ZrTiWO7 [P21/c, monoclinic] by r²SCAN+rVV10 => net moment 0.00 μB per atom
Ir2AsO5 [C2/m, monoclinic] by r²SCAN+rVV10 (remark: the magnetic order is undecided) => net moment 0.01 μB per atom